DFT results

AM05+SOC gives CuScHf [No. 107] (on the lattice of HfTiCu) a theoretical energy gap of 0.0 eV. HSE12s gives Zn2InMo [No. 123] a theoretical energy gap of 0.0 eV. hybrid DFT (HSE06) gives Cs3VO4 [I-42m] a theoretical energy gap of 4.5 eV. In the lab, unstrained ZnS (4H, P63mc) shows a band gap of 3.85 eV. DFT (LDA) gives 4H-ZnS (+2.4% biaxial strain in the (0001) plane) a theoretical energy gap of 1.8 eV. sX-LDA predicts that FeMnSe2 [No. 115] has a theoretical energy gap of 0.0 eV. PBE0 predicts that Ga2CS [P-4m2] (on the lattice of Al2CS) has a theoretical energy gap of 1.7 eV. revTPSS gives InPd3 [No. 166] a theoretical energy gap of 0.0 eV. hybrid DFT (HSE06) predicts that Pt2Mo-type Ni2V [No. 71] (+1% uniaxial strain along [001]) has a theoretical energy gap of 0.0 eV. HSE12s gives ordered ZrTe2Se0.5S0.5 [No. 6] a theoretical energy gap of 0.0 eV. BLYP predicts that In2Sc2LaN5 [No. 44] (on the lattice of YSc2In2N5) has a theoretical energy gap of 0.8 eV. hybrid DFT (HSE06) predicts that ordered Sc0.5Al0.5N [No. 115] (at 8 GPa) has a theoretical energy gap of 3.3 eV. vdW-DF3-opt1 predicts that InZr4C2Se [No. 187] has a theoretical energy gap of 0.0 eV.